Simulation summary

## tetragonal Nb2FeCo9 [P4/mmm, no. 123]
r2SCAN meta-GGA results
ρλ figure of merit along the worst transport axis: 31.4 ×10⁻¹⁶ Ω m²
charge-current spin polarization P_j: -27 %